DFT results

cubic Ni$_2$AlSi [Fm$\bar{3}$m], lattice fixed to that of Ru$_2$AlSi; r2SCAN; density of states N(E) averaged over approximately E$_F$ ± 0.2 eV: 0.323 states/eV per atom; average Fermi velocity: 7.687 10⁵ m/s; highest spin moment of any atom: 0.000 Bohr magnetons
ilmenite SnTiO$_3$; TPSS; calculated E$_g$ (direct): 1.652 eV